crystal & symmetry & case & method & magnetic moment [μB per atom] \\
\hline
intermetallic NbRu₂Fe & P4/mmm & (110) facet, 6.6 Å thin film & r2SCAN & 1.04 \\